DFT-PBEsol predicts that a (1 1 0)-oriented surface of tetragonal CoPtCuAl5 (#99) (4.0 Å thick) has a work function of 4.6 eV.